PbSiO3 (Pm-3m), -4.5% biaxial strain in the (001) plane, other dimensions held | HSE | theoretical minimum direct band gap 3.754 eV
Pt₈Ag (I4/mmm) | EAM (force field) (remark: without LO-TO splitting) | maximum zone-center phonon frequency (no LO-TO splitting) 176 cm-1
TiPt₂ (Cmcm) | GGA-PBEsol | compression modulus 229 GPa
NaIn2I3 (Immm) | BLYP | average volume per atom 45 A^3/atom